Relaxed structures from a DFT study of Hf at the (10-12)[1-210] symmetric tilt grain boundary in hcp Ru

They can include metastable forms and reference structures, such as a clean host or a free molecule. Learned potentials proposed many of the starting structures, and made any amorphous part.

A periodic cell (1 Hf and 127 Ru atoms), relaxed in r2SCAN with the first 24 atoms held:
128
Lattice="5.4082 6.3328 0 -5.4082 6.3328 0 0 0 25.3881" pbc="T T T"
Ru 0 1.257 0
Ru -2.704 3.847 0
Ru 0 3.847 0
Ru 2.704 3.847 0
Ru -2.704 7.59 0
Ru 0 7.59 0
Ru 2.704 7.59 0
Ru 0 10.18 0
Ru -4.056 5.699 1.309
Ru -1.352 5.699 1.309
Ru 1.352 5.699 1.309
Ru 4.056 5.699 1.309
Ru -1.352 2.967 1.952
Ru 1.352 2.968 1.952
Ru -1.352 9.3 1.952
Ru 1.352 9.3 1.952
Ru -1.352 2.967 23.436
Ru 1.352 2.968 23.436
Ru -1.352 9.3 23.436
Ru 1.352 9.3 23.436
Ru -4.056 5.699 24.079
Ru -1.352 5.699 24.079
Ru 1.352 5.699 24.079
Ru 4.056 5.699 24.079
Ru 0.001 0.972 2.914
Ru -2.704 7.303 2.917
Ru 0 7.305 2.915
Ru 2.704 7.305 2.913
Ru -2.704 4.725 3.439
Ru 0 4.724 3.44
Ru 2.705 4.724 3.438
Ru 0.001 11.057 3.44
Ru -1.352 2.735 4.524
Ru 1.352 2.732 4.528
Ru -1.352 9.065 4.528
Ru 1.352 9.068 4.524
Ru -4.055 6.477 5.015
Ru -1.353 6.477 5.016
Ru 1.353 6.476 5.013
Ru 4.057 6.476 5.013
Ru -2.703 4.456 6.073
Ru -0.001 4.463 6.065
Ru 2.705 4.462 6.064
Ru 0.003 10.795 6.065
Ru 0.001 1.86 6.611
Ru -2.703 8.194 6.612
Ru 0.002 8.192 6.611
Ru 2.705 8.195 6.612
Ru 1.347 6.189 7.646
Ru 4.064 6.189 7.646
Ru -4.054 6.18 7.661
Ru -1.351 6.179 7.66
Ru 1.357 3.594 8.147
Ru -1.353 9.927 8.146
Ru -1.35 3.591 8.156
Ru 1.355 9.924 8.156
Ru 0.009 1.595 9.22
Ru -2.702 7.93 9.24
Ru -0.005 7.928 9.22
Ru 2.706 7.919 9.241
Ru 2.706 5.352 9.736
Ru -2.702 5.347 9.77
Ru 0.012 5.35 9.767
Ru -0.009 11.682 9.768
Ru 1.345 3.338 10.722
Ru -1.346 3.368 10.745
Ru -1.342 9.67 10.721
Ru 1.349 9.701 10.744
Ru 1.323 7.041 11.307
Ru 4.09 7.042 11.306
Ru -4.067 6.94 11.375
Ru -1.336 6.94 11.375
Ru 0.021 2.479 12.695
Ru -0.013 5.048 12.692
Ru -2.699 5.062 12.694
Hf 2.71 5.058 12.694
Ru -2.702 8.757 12.695
Ru -0.014 8.812 12.694
Ru 2.707 8.803 12.694
Ru 0.023 11.381 12.689
Ru -4.069 6.937 14.012
Ru -1.336 6.938 14.012
Ru 1.322 7.04 14.079
Ru 4.09 7.041 14.08
Ru -1.346 3.37 14.642
Ru 1.35 9.703 14.643
Ru 1.345 3.341 14.666
Ru -1.34 9.672 14.667
Ru -2.702 5.348 15.62
Ru 0.012 5.351 15.623
Ru -0.008 11.684 15.623
Ru 2.707 5.352 15.654
Ru -2.702 7.932 16.145
Ru 2.706 7.921 16.145
Ru 0.009 1.596 16.166
Ru -0.004 7.93 16.166
Ru -1.352 3.592 17.232
Ru 1.356 3.594 17.241
Ru -1.354 9.927 17.242
Ru 1.353 9.924 17.232
Ru -4.054 6.182 17.728
Ru -1.351 6.181 17.728
Ru 1.348 6.191 17.742
Ru 4.063 6.191 17.743
Ru 0.001 1.86 18.778
Ru -2.703 8.194 18.776
Ru 0.002 8.192 18.777
Ru 2.705 8.195 18.777
Ru -2.703 4.456 19.314
Ru -0.001 4.463 19.321
Ru 2.705 4.463 19.323
Ru 0.003 10.796 19.322
Ru -4.054 6.476 20.372
Ru -1.352 6.476 20.372
Ru 1.353 6.474 20.374
Ru 4.057 6.474 20.374
Ru -1.351 2.735 20.864
Ru 1.353 2.733 20.86
Ru -1.351 9.065 20.86
Ru 1.353 9.068 20.864
Ru -2.703 4.725 21.949
Ru 0 4.724 21.948
Ru 0.001 11.057 21.948
Ru 2.705 4.724 21.951
Ru 0.001 0.972 22.471
Ru -2.704 7.303 22.469
Ru 0 7.305 22.472
Ru 2.704 7.305 22.473

A periodic cell (1 Hf and 127 Ru atoms), relaxed in r2SCAN with the first 24 atoms held:
128
Lattice="5.4082 6.3328 0 -5.4082 6.3328 0 0 0 25.3881" pbc="T T T"
Ru 0 1.257 0
Ru -2.704 3.847 0
Ru 0 3.847 0
Ru 2.704 3.847 0
Ru -2.704 7.59 0
Ru 0 7.59 0
Ru 2.704 7.59 0
Ru 0 10.18 0
Ru -4.056 5.699 1.309
Ru -1.352 5.699 1.309
Ru 1.352 5.699 1.309
Ru 4.056 5.699 1.309
Ru -1.352 2.967 1.952
Ru 1.352 2.968 1.952
Ru -1.352 9.3 1.952
Ru 1.352 9.3 1.952
Ru -1.352 2.967 23.436
Ru 1.352 2.968 23.436
Ru -1.352 9.3 23.436
Ru 1.352 9.3 23.436
Ru -4.056 5.699 24.079
Ru -1.352 5.699 24.079
Ru 1.352 5.699 24.079
Ru 4.056 5.699 24.079
Ru -0.002 0.977 2.91
Ru -2.704 7.305 2.914
Ru 0.003 7.309 2.91
Ru 2.704 7.302 2.927
Ru -2.703 4.728 3.442
Ru 0.001 4.726 3.445
Ru 2.705 4.732 3.445
Ru 0 11.059 3.445
Ru -1.351 2.737 4.526
Ru 1.344 2.753 4.521
Ru -1.343 9.086 4.521
Ru 1.351 9.07 4.526
Ru -4.056 6.495 5.01
Ru -1.351 6.496 5.009
Ru 1.353 6.484 5.021
Ru 4.056 6.484 5.021
Ru -2.703 4.481 6.073
Ru -0.011 4.477 6.055
Ru 2.705 4.461 6.082
Ru 0.013 10.81 6.055
Ru 0.012 1.883 6.626
Ru -2.703 8.222 6.581
Ru -0.009 8.216 6.626
Ru 2.706 8.213 6.622
Ru -4.076 6.177 7.644
Ru -1.329 6.177 7.644
Ru 1.352 6.221 7.661
Ru 4.06 6.221 7.661
Ru 1.329 3.649 8.142
Ru -1.325 9.982 8.143
Ru -1.353 3.604 8.165
Ru 1.357 9.937 8.164
Ru -0.043 1.612 9.256
Hf -2.701 7.94 9.327
Ru 0.048 7.945 9.256
Ru 2.707 7.949 9.277
Ru -0.019 5.391 9.749
Ru 0.025 11.725 9.748
Ru -2.702 5.304 9.816
Ru 2.707 5.373 9.755
Ru -1.329 3.357 10.763
Ru 1.328 3.448 10.788
Ru 1.332 9.689 10.763
Ru -1.324 9.782 10.79
Ru 1.347 6.924 11.412
Ru 4.068 6.923 11.412
Ru -4.105 6.89 11.47
Ru -1.297 6.89 11.47
Ru 0.003 2.45 12.706
Ru -2.7 5.051 12.705
Ru -2.701 8.77 12.673
Ru 0.006 8.783 12.707
Ru 2.707 8.787 12.699
Ru 0.009 5.027 12.781
Ru 2.709 5.018 12.752
Ru 0.001 11.36 12.783
Ru 1.358 6.949 14.038
Ru 4.056 6.949 14.038
Ru -4.049 6.945 14.056
Ru -1.354 6.944 14.056
Ru -1.35 3.32 14.661
Ru 1.363 3.316 14.655
Ru -1.359 9.649 14.655
Ru 1.356 9.653 14.661
Ru -2.702 5.318 15.638
Ru 0.005 5.316 15.627
Ru 2.706 5.321 15.624
Ru 0 11.648 15.627
Ru -0.001 1.574 16.156
Ru -2.702 7.902 16.16
Ru 0.005 7.907 16.156
Ru 2.706 7.906 16.159
Ru -1.35 3.571 17.24
Ru 1.353 3.571 17.236
Ru -1.35 9.903 17.236
Ru 1.353 9.904 17.241
Ru -4.056 6.163 17.734
Ru -1.349 6.163 17.734
Ru 1.354 6.163 17.733
Ru 4.057 6.163 17.733
Ru 0.002 1.843 18.782
Ru -2.703 8.177 18.784
Ru 0.001 8.176 18.782
Ru 2.706 8.178 18.785
Ru -2.703 4.446 19.322
Ru 0.002 4.446 19.321
Ru 2.705 4.445 19.319
Ru 0 10.779 19.321
Ru -4.055 6.461 20.371
Ru -1.351 6.461 20.371
Ru 1.353 6.46 20.37
Ru 4.057 6.46 20.37
Ru -1.351 2.722 20.863
Ru 1.353 2.722 20.863
Ru -1.351 9.055 20.863
Ru 1.353 9.055 20.863
Ru -2.703 4.716 21.949
Ru 0.001 4.716 21.95
Ru 2.705 4.716 21.949
Ru 0.001 11.049 21.95
Ru 0.001 0.968 22.47
Ru -2.704 7.301 22.472
Ru 0 7.301 22.471
Ru 2.704 7.301 22.472

A periodic cell (1 Hf and 127 Ru atoms), relaxed in r2SCAN with the first 24 atoms held:
128
Lattice="5.4082 6.3328 0 -5.4082 6.3328 0 0 0 25.3881" pbc="T T T"
Ru 0 1.257 0
Ru -2.704 3.847 0
Ru 0 3.847 0
Ru 2.704 3.847 0
Ru -2.704 7.59 0
Ru 0 7.59 0
Ru 2.704 7.59 0
Ru 0 10.18 0
Ru -4.056 5.699 1.309
Ru -1.352 5.699 1.309
Ru 1.352 5.699 1.309
Ru 4.056 5.699 1.309
Ru -1.352 2.967 1.952
Ru 1.352 2.968 1.952
Ru -1.352 9.3 1.952
Ru 1.352 9.3 1.952
Ru -1.352 2.967 23.436
Ru 1.352 2.968 23.436
Ru -1.352 9.3 23.436
Ru 1.352 9.3 23.436
Ru -4.056 5.699 24.079
Ru -1.352 5.699 24.079
Ru 1.352 5.699 24.079
Ru 4.056 5.699 24.079
Ru 0 0.976 2.912
Ru -2.705 7.308 2.912
Ru 0.001 7.308 2.912
Ru 2.704 7.308 2.912
Ru -2.703 4.73 3.437
Ru 0 4.73 3.438
Ru 2.705 4.729 3.436
Ru 0 11.062 3.436
Ru -1.352 2.737 4.524
Ru 1.35 2.74 4.522
Ru -1.352 9.069 4.524
Ru 1.354 9.073 4.522
Ru -4.057 6.483 5.01
Ru -1.351 6.476 5.013
Ru 1.354 6.483 5.01
Ru 4.057 6.477 5.021
Ru -2.7 4.471 6.062
Ru -0.002 4.471 6.062
Ru 2.709 4.468 6.061
Ru -0.003 10.801 6.061
Ru 0 1.869 6.607
Ru -2.702 8.207 6.602
Ru 0.001 8.207 6.602
Ru 2.707 8.202 6.607
Ru -4.063 6.196 7.64
Ru 1.362 6.196 7.64
Ru -1.351 6.194 7.656
Ru 4.058 6.191 7.661
Ru 1.355 3.608 8.144
Ru 1.353 9.941 8.144
Ru -1.35 3.602 8.163
Ru -1.35 9.923 8.164
Ru 0 1.616 9.247
Ru 2.708 7.949 9.247
Ru -2.721 7.962 9.215
Ru 0.021 7.962 9.215
Ru -2.743 5.332 9.703
Ru 0.043 5.333 9.703
Ru 2.69 5.364 9.75
Ru 0.019 11.697 9.75
Ru 1.352 3.348 10.741
Ru -1.35 9.731 10.748
Ru 1.354 9.679 10.741
Ru -1.35 3.397 10.767
Ru -4.108 6.949 11.394
Hf -1.35 6.863 11.384
Ru 1.409 6.949 11.395
Ru 4.059 6.948 11.392
Ru 0.02 2.457 12.705
Ru 2.722 5.081 12.71
Ru -2.736 8.813 12.704
Ru 0.038 8.813 12.705
Ru 2.691 8.79 12.705
Ru -0.01 11.414 12.711
Ru -2.748 5.001 12.847
Ru 0.052 5.001 12.846
Ru -4.049 6.953 14.02
Ru 1.35 6.953 14.02
Ru 4.058 6.955 14.024
Ru -1.35 6.997 14.101
Ru -1.35 3.344 14.653
Ru 1.349 3.341 14.678
Ru -1.35 9.649 14.653
Ru 1.36 9.674 14.678
Ru -2.703 5.338 15.633
Ru 0.003 5.338 15.633
Ru 2.712 5.334 15.625
Ru -0.003 11.667 15.625
Ru 0.005 1.581 16.158
Ru -2.71 7.929 16.174
Ru 0.009 7.929 16.174
Ru 2.703 7.914 16.158
Ru -1.351 3.58 17.233
Ru 1.353 3.577 17.24
Ru -1.35 9.921 17.243
Ru 1.354 9.91 17.24
Ru -4.059 6.174 17.735
Ru -1.351 6.173 17.741
Ru 1.358 6.174 17.735
Ru 4.058 6.169 17.726
Ru -0.001 1.855 18.785
Ru -2.704 8.187 18.789
Ru 0.003 8.187 18.789
Ru 2.708 8.188 18.785
Ru -2.701 4.457 19.321
Ru -0.001 4.457 19.321
Ru 2.705 4.455 19.324
Ru 0.002 10.788 19.324
Ru -4.055 6.467 20.372
Ru -1.351 6.468 20.375
Ru 1.353 6.467 20.372
Ru 4.057 6.47 20.375
Ru -1.351 2.726 20.864
Ru 1.353 2.728 20.864
Ru -1.351 9.061 20.867
Ru 1.353 9.061 20.864
Ru -2.704 4.721 21.95
Ru 0.001 4.721 21.951
Ru 2.705 4.721 21.95
Ru 0.001 11.053 21.95
Ru 0 0.972 22.474
Ru -2.704 7.304 22.473
Ru 0.001 7.303 22.473
Ru 2.705 7.304 22.475

A periodic cell (1 Hf and 127 Ru atoms), relaxed in r2SCAN with the first 24 atoms held:
128
Lattice="5.4082 6.3328 0 -5.4082 6.3328 0 0 0 25.3881" pbc="T T T"
Ru 0 1.257 0
Ru -2.704 3.847 0
Ru 0 3.847 0
Ru 2.704 3.847 0
Ru -2.704 7.59 0
Ru 0 7.59 0
Ru 2.704 7.59 0
Ru 0 10.18 0
Ru -4.056 5.699 1.309
Ru -1.352 5.699 1.309
Ru 1.352 5.699 1.309
Ru 4.056 5.699 1.309
Ru -1.352 2.967 1.952
Ru 1.352 2.968 1.952
Ru -1.352 9.3 1.952
Ru 1.352 9.3 1.952
Ru -1.352 2.967 23.436
Ru 1.352 2.968 23.436
Ru -1.352 9.3 23.436
Ru 1.352 9.3 23.436
Ru -4.056 5.699 24.079
Ru -1.352 5.699 24.079
Ru 1.352 5.699 24.079
Ru 4.056 5.699 24.079
Ru 0.003 0.973 2.912
Ru -2.704 7.305 2.913
Ru -0.002 7.306 2.911
Ru 2.705 7.302 2.919
Ru -0.001 4.724 3.438
Ru 2.705 4.72 3.443
Ru 0.002 11.057 3.439
Ru -2.703 4.716 3.451
Ru -1.354 2.729 4.525
Ru 1.353 2.733 4.524
Ru -1.353 9.065 4.524
Ru 1.354 9.062 4.525
Ru -4.056 6.475 5.015
Ru -1.351 6.475 5.014
Ru 1.354 6.476 5.004
Ru 4.056 6.476 5.004
Ru -2.703 4.462 6.07
Ru -0.001 4.461 6.067
Ru 2.705 4.469 6.081
Ru 0.003 10.794 6.067
Ru 0.006 1.875 6.609
Ru -2.703 8.198 6.617
Ru -0.003 8.207 6.608
Ru 2.705 8.178 6.625
Ru 1.328 6.193 7.618
Ru 4.084 6.193 7.619
Ru -4.054 6.184 7.663
Ru -1.351 6.184 7.663
Ru 1.339 3.558 8.141
Ru -1.334 9.891 8.141
Ru -1.334 3.602 8.154
Ru 1.338 9.934 8.154
Ru 2.706 7.984 9.231
Ru -0.009 1.575 9.255
Ru -2.702 7.943 9.256
Ru 0.013 7.908 9.254
Ru -2.702 5.345 9.779
Ru -0.054 5.347 9.781
Hf 2.706 5.352 9.814
Ru 0.058 11.68 9.781
Ru -1.348 3.338 10.755
Ru 1.325 3.301 10.769
Ru -1.323 9.634 10.77
Ru 1.351 9.671 10.754
Ru -4.058 6.945 11.405
Ru -1.345 6.947 11.405
Ru 1.305 6.994 11.429
Ru 4.109 6.995 11.428
Ru -0.008 2.484 12.733
Ru -2.7 5.072 12.707
Ru 0.006 5.069 12.716
Ru -2.701 8.801 12.707
Ru 0.015 8.817 12.733
Ru 2.707 8.81 12.709
Ru 0.001 11.402 12.717
Ru 2.708 5.044 12.777
Ru -4.055 6.954 14.023
Ru -1.349 6.955 14.023
Ru 1.352 6.956 14.038
Ru 4.06 6.956 14.039
Ru -1.355 3.357 14.671
Ru 1.363 3.356 14.666
Ru -1.359 9.688 14.666
Ru 1.359 9.69 14.671
Ru -2.702 5.353 15.632
Ru 0.001 5.351 15.636
Ru 2.706 5.355 15.639
Ru 0.003 11.683 15.635
Ru 0 1.6 16.159
Ru -2.703 7.932 16.153
Ru 0.003 7.933 16.158
Ru 2.705 7.935 16.157
Ru -1.351 3.591 17.244
Ru 1.353 3.591 17.242
Ru -1.351 9.923 17.242
Ru 1.353 9.923 17.244
Ru -4.055 6.183 17.733
Ru -1.351 6.183 17.733
Ru 1.352 6.182 17.735
Ru 4.059 6.182 17.735
Ru 0.002 1.863 18.785
Ru -2.703 8.194 18.782
Ru 0.001 8.195 18.785
Ru 2.705 8.195 18.785
Ru -2.703 4.462 19.324
Ru 0.001 4.463 19.325
Ru 2.705 4.463 19.324
Ru 0.001 10.796 19.325
Ru -4.055 6.473 20.372
Ru -1.352 6.473 20.372
Ru 1.353 6.474 20.373
Ru 4.056 6.473 20.373
Ru -1.351 2.733 20.865
Ru 1.353 2.733 20.864
Ru -1.351 9.065 20.864
Ru 1.353 9.066 20.865
Ru -2.703 4.725 21.952
Ru 0.001 4.724 21.952
Ru 2.705 4.724 21.951
Ru 0 11.057 21.951
Ru 0 0.973 22.473
Ru -2.704 7.305 22.473
Ru 0 7.305 22.473
Ru 2.704 7.305 22.474

A periodic cell (1 Hf and 127 Ru atoms), relaxed in r2SCAN with the first 24 atoms held:
128
Lattice="5.4082 6.3328 0 -5.4082 6.3328 0 0 0 25.3881" pbc="T T T"
Ru 0 1.257 0
Ru -2.704 3.847 0
Ru 0 3.847 0
Ru 2.704 3.847 0
Ru -2.704 7.59 0
Ru 0 7.59 0
Ru 2.704 7.59 0
Ru 0 10.18 0
Ru -4.056 5.699 1.309
Ru -1.352 5.699 1.309
Ru 1.352 5.699 1.309
Ru 4.056 5.699 1.309
Ru -1.352 2.967 1.952
Ru 1.352 2.968 1.952
Ru -1.352 9.3 1.952
Ru 1.352 9.3 1.952
Ru -1.352 2.967 23.436
Ru 1.352 2.968 23.436
Ru -1.352 9.3 23.436
Ru 1.352 9.3 23.436
Ru -4.056 5.699 24.079
Ru -1.352 5.699 24.079
Ru 1.352 5.699 24.079
Ru 4.056 5.699 24.079
Ru 0.001 0.975 2.913
Ru -2.702 7.308 2.918
Ru -0.001 7.308 2.918
Ru 2.704 7.307 2.913
Ru -2.702 4.728 3.438
Ru -0.001 4.728 3.438
Ru 2.704 4.728 3.437
Ru 0.002 11.06 3.437
Ru -1.352 2.73 4.532
Ru 1.348 2.736 4.524
Ru -1.352 9.066 4.522
Ru 1.355 9.069 4.525
Ru -4.056 6.477 5.014
Ru -1.351 6.477 5.019
Ru 1.354 6.477 5.014
Ru 4.057 6.48 5.017
Ru -2.705 4.465 6.068
Ru 0.003 4.464 6.068
Ru 2.692 4.48 6.054
Ru 0.014 10.813 6.054
Ru 0.002 1.868 6.616
Ru -2.701 8.209 6.607
Ru 0 8.209 6.607
Ru 2.705 8.201 6.616
Ru -4.039 6.193 7.636
Ru 1.337 6.193 7.636
Ru -1.35 6.193 7.665
Ru 4.058 6.179 7.658
Ru -1.35 9.939 8.11
Ru -1.35 3.599 8.162
Ru 1.366 3.595 8.165
Ru 1.343 9.928 8.165
Ru -2.73 7.913 9.233
Ru 0.031 7.914 9.233
Ru 0.001 1.627 9.251
Ru 2.709 7.96 9.25
Ru 2.655 5.408 9.711
Ru 0.053 11.741 9.711
Ru -2.704 5.355 9.764
Ru 0.005 5.355 9.764
Ru 1.306 3.348 10.748
Ru 1.401 9.682 10.748
Ru -1.351 3.362 10.76
Hf -1.35 9.789 10.794
Ru -4.054 6.941 11.398
Ru -1.349 6.892 11.4
Ru 1.357 6.942 11.398
Ru 4.059 6.892 11.402
Ru 0.003 2.45 12.708
Ru -2.703 5.038 12.731
Ru 0.009 5.039 12.733
Ru -2.736 8.775 12.736
Ru 0.038 8.775 12.736
Ru 2.707 8.782 12.709
Ru 2.687 5.066 12.814
Ru 0.027 11.398 12.814
Ru -4.055 6.962 14.041
Ru -1.349 6.954 14.006
Ru 1.356 6.961 14.042
Ru 4.059 6.952 14.03
Ru -1.35 3.345 14.656
Ru 1.339 3.347 14.673
Ru -1.35 9.666 14.652
Ru 1.37 9.679 14.673
Ru -2.697 5.339 15.635
Ru -0.003 5.339 15.635
Ru 2.708 5.337 15.63
Ru 0 11.669 15.63
Ru -0.001 1.588 16.164
Ru -2.702 7.921 16.156
Ru 0.003 7.92 16.156
Ru 2.709 7.92 16.164
Ru -1.351 3.584 17.236
Ru 1.353 3.585 17.243
Ru -1.351 9.91 17.233
Ru 1.353 9.918 17.243
Ru -4.055 6.177 17.734
Ru -1.35 6.178 17.733
Ru 1.354 6.176 17.734
Ru 4.058 6.175 17.735
Ru 0.001 1.855 18.785
Ru -2.702 8.19 18.783
Ru 0.001 8.191 18.783
Ru 2.706 8.188 18.786
Ru -2.702 4.457 19.323
Ru 0 4.457 19.323
Ru 2.705 4.457 19.322
Ru 0.001 10.79 19.322
Ru -4.055 6.469 20.372
Ru -1.351 6.469 20.372
Ru 1.353 6.469 20.372
Ru 4.057 6.468 20.373
Ru -1.351 2.728 20.863
Ru 1.353 2.729 20.863
Ru -1.351 9.062 20.864
Ru 1.353 9.062 20.864
Ru -2.703 4.721 21.95
Ru 0.001 4.72 21.95
Ru 2.705 4.722 21.95
Ru 0.001 11.054 21.95
Ru 0.001 0.971 22.473
Ru -2.704 7.304 22.473
Ru 0.001 7.303 22.473
Ru 2.704 7.303 22.473

A periodic cell (1 Hf and 127 Ru atoms), relaxed in r2SCAN with the first 24 atoms held:
128
Lattice="5.4082 6.3328 0 -5.4082 6.3328 0 0 0 25.3881" pbc="T T T"
Ru 0 1.257 0
Ru -2.704 3.847 0
Ru 0 3.847 0
Ru 2.704 3.847 0
Ru -2.704 7.59 0
Ru 0 7.59 0
Ru 2.704 7.59 0
Ru 0 10.18 0
Ru -4.056 5.699 1.309
Ru -1.352 5.699 1.309
Ru 1.352 5.699 1.309
Ru 4.056 5.699 1.309
Ru -1.352 2.967 1.952
Ru 1.352 2.968 1.952
Ru -1.352 9.3 1.952
Ru 1.352 9.3 1.952
Ru -1.352 2.967 23.436
Ru 1.352 2.968 23.436
Ru -1.352 9.3 23.436
Ru 1.352 9.3 23.436
Ru -4.056 5.699 24.079
Ru -1.352 5.699 24.079
Ru 1.352 5.699 24.079
Ru 4.056 5.699 24.079
Ru 0 0.972 2.915
Ru -2.704 7.305 2.914
Ru 0.001 7.304 2.915
Ru 2.704 7.305 2.914
Ru -2.704 4.724 3.438
Ru 0.001 4.725 3.44
Ru 2.704 4.724 3.44
Ru 0 11.057 3.439
Ru -1.352 2.733 4.524
Ru 1.352 2.732 4.526
Ru -1.352 9.065 4.526
Ru 1.352 9.066 4.524
Ru -4.055 6.477 5.016
Ru -1.351 6.477 5.016
Ru 1.355 6.475 5.015
Ru 4.055 6.475 5.015
Ru -2.703 4.464 6.064
Ru -0.002 4.465 6.063
Ru 2.706 4.458 6.069
Ru 0.004 10.797 6.064
Ru 0 1.862 6.608
Ru -2.703 8.192 6.614
Ru 0.002 8.194 6.608
Ru 2.705 8.193 6.615
Ru -4.053 6.185 7.653
Ru -1.353 6.184 7.653
Ru 1.356 6.181 7.656
Ru 4.055 6.181 7.655
Ru -1.35 3.588 8.145
Ru 1.358 3.594 8.14
Ru -1.354 9.927 8.14
Ru 1.354 9.921 8.145
Ru 0.005 1.597 9.24
Ru -0.001 7.93 9.239
Ru 2.706 7.931 9.237
Ru -2.702 7.953 9.274
Ru 0.003 5.363 9.745
Ru 0.001 11.696 9.745
Ru 2.706 5.341 9.766
Ru -2.702 5.362 9.761
Ru -1.353 3.365 10.725
Ru 1.31 3.369 10.709
Ru -1.307 9.701 10.709
Ru 1.357 9.699 10.726
Ru -4.089 6.906 11.367
Ru -1.314 6.907 11.367
Ru 1.344 6.963 11.368
Ru 4.07 6.964 11.368
Ru -0.084 2.466 12.695
Ru 0.036 5.027 12.69
Ru -2.7 5.071 12.69
Ru 2.709 5.147 12.69
Hf -2.701 8.79 12.695
Ru 0.09 8.799 12.695
Ru 2.707 8.809 12.694
Ru -0.026 11.36 12.691
Ru -4.09 6.903 14.019
Ru -1.314 6.904 14.019
Ru 1.344 6.959 14.016
Ru 4.069 6.96 14.017
Ru -1.353 3.369 14.662
Ru 1.311 3.373 14.679
Ru -1.306 9.706 14.679
Ru 1.358 9.702 14.662
Ru 2.706 5.344 15.625
Ru -2.702 5.365 15.629
Ru 0.003 5.365 15.646
Ru 0.001 11.698 15.646
Ru 0.005 1.6 16.145
Ru 0 7.932 16.145
Ru 2.706 7.933 16.148
Ru -2.702 7.955 16.112
Ru -1.351 3.589 17.243
Ru 1.357 3.595 17.248
Ru -1.355 9.928 17.248
Ru 1.353 9.922 17.242
Ru -4.052 6.188 17.735
Ru -1.353 6.188 17.735
Ru 1.356 6.184 17.733
Ru 4.055 6.184 17.733
Ru 0.001 1.863 18.78
Ru -2.703 8.193 18.775
Ru 0.003 8.196 18.78
Ru 2.706 8.194 18.774
Ru -2.703 4.465 19.323
Ru -0.001 4.466 19.323
Ru 2.705 4.459 19.317
Ru 0.004 10.799 19.323
Ru -4.055 6.476 20.372
Ru -1.351 6.476 20.372
Ru 1.355 6.475 20.373
Ru 4.055 6.475 20.373
Ru -1.351 2.734 20.863
Ru 1.353 2.733 20.862
Ru -1.351 9.066 20.862
Ru 1.353 9.067 20.863
Ru 0.001 4.725 21.949
Ru 2.705 4.724 21.949
Ru 0.001 11.057 21.949
Ru -2.704 4.724 21.95
Ru 0 0.973 22.471
Ru -2.704 7.305 22.472
Ru 0.001 7.305 22.471
Ru 2.704 7.305 22.472

A slab (1 Hf and 128 Ru atoms), relaxed in r2SCAN with the first 24 atoms held:
129
Lattice="5.4082 6.3328 0 -5.4082 6.3328 0 0 0 37.48" pbc="T T F"
Ru -1.355 2.979 18.369
Ru 1.349 2.979 18.369
Ru -1.355 9.312 18.369
Ru 1.349 9.312 18.369
Ru -4.059 5.704 19.002
Ru -1.355 5.704 19.002
Ru 1.349 5.704 19.002
Ru 4.053 5.704 19.002
Ru -0.003 1.263 20.306
Ru -2.707 3.853 20.322
Ru -0.003 3.853 20.322
Ru 2.701 3.853 20.322
Ru -2.707 7.596 20.306
Ru -0.003 7.596 20.306
Ru 2.701 7.596 20.306
Ru -0.003 10.186 20.322
Ru -4.059 5.711 21.623
Ru -1.355 5.711 21.623
Ru 1.349 5.712 21.623
Ru 4.053 5.711 21.623
Ru -1.355 2.977 22.276
Ru 1.349 2.977 22.276
Ru -1.355 9.31 22.276
Ru 1.349 9.31 22.276
Hf 1.345 4.168 5.898
Ru 1.353 6.827 6.436
Ru -4.057 6.753 6.473
Ru -1.345 6.787 6.478
Ru 4.048 6.785 6.477
Ru -0.003 2.425 7.411
Ru -2.699 8.759 7.41
Ru -0.012 8.79 7.452
Ru 2.716 8.791 7.451
Ru -2.705 5.092 7.913
Ru -0.041 5.059 7.905
Ru 2.743 5.059 7.904
Ru -0.001 11.423 7.913
Ru -4.057 7.057 8.945
Ru 1.351 7.079 8.932
Ru -1.35 7.073 8.967
Ru 4.051 7.073 8.967
Ru -1.345 3.336 9.517
Ru 1.351 3.328 9.5
Ru -1.361 9.668 9.517
Ru 1.352 9.665 9.513
Ru -2.709 5.335 10.55
Ru 0.002 11.667 10.549
Ru 0.002 5.343 10.562
Ru 2.7 5.343 10.562
Ru 0.001 1.596 11.069
Ru -2.708 7.929 11.07
Ru 0.003 7.927 11.072
Ru 2.698 7.927 11.072
Ru -1.354 3.613 12.139
Ru 1.35 3.612 12.136
Ru -1.354 9.946 12.139
Ru 1.35 9.942 12.135
Ru -1.356 6.198 12.649
Ru 4.057 6.198 12.649
Ru -4.058 6.194 12.65
Ru 1.35 6.198 12.654
Ru -0.003 1.874 13.698
Ru -2.705 8.207 13.699
Ru -0.002 8.206 13.698
Ru 2.702 8.206 13.698
Ru -2.707 4.468 14.236
Ru -0.001 4.468 14.235
Ru 2.701 4.468 14.235
Ru -0.002 10.801 14.235
Ru -4.059 6.485 15.289
Ru -1.354 6.484 15.286
Ru 1.35 6.482 15.289
Ru 4.053 6.483 15.286
Ru -1.355 2.74 15.786
Ru 1.349 2.739 15.786
Ru -1.354 9.073 15.786
Ru 1.349 9.073 15.787
Ru -2.706 4.731 16.864
Ru -0.002 4.73 16.862
Ru 2.702 4.73 16.862
Ru -0.002 11.064 16.864
Ru -0.003 0.981 17.397
Ru -2.707 7.313 17.397
Ru -0.003 7.314 17.399
Ru 2.701 7.314 17.399
Ru -0.003 0.98 23.231
Ru -2.707 7.313 23.231
Ru -0.003 7.313 23.232
Ru 2.701 7.313 23.231
Ru -2.706 4.73 23.766
Ru -0.002 4.73 23.766
Ru 2.702 4.73 23.766
Ru -0.002 11.063 23.766
Ru -1.354 2.743 24.86
Ru 1.35 2.743 24.86
Ru -1.354 9.075 24.86
Ru 1.35 9.075 24.86
Ru -4.058 6.49 25.33
Ru -1.354 6.49 25.33
Ru 1.35 6.49 25.33
Ru 4.054 6.49 25.33
Ru -2.706 4.472 26.396
Ru -0.002 4.472 26.396
Ru 2.702 4.472 26.396
Ru -0.002 10.805 26.396
Ru -0.002 1.861 26.942
Ru -2.706 8.194 26.942
Ru -0.002 8.194 26.942
Ru 2.702 8.194 26.942
Ru -4.057 6.204 27.968
Ru -1.353 6.204 27.968
Ru 1.351 6.204 27.968
Ru 4.055 6.204 27.968
Ru -1.355 3.608 28.525
Ru 1.35 3.608 28.524
Ru -1.354 9.941 28.525
Ru 1.35 9.941 28.525
Ru -0.002 1.622 29.576
Ru -2.706 7.955 29.576
Ru -0.002 7.955 29.576
Ru 2.702 7.955 29.576
Ru -2.705 5.313 30.03
Ru -0.001 5.313 30.03
Ru 2.703 5.313 30.03
Ru -0.001 11.646 30.03
Ru -1.354 3.325 30.985
Ru 1.35 3.325 30.985
Ru -1.354 9.658 30.985
Ru 1.35 9.658 30.985
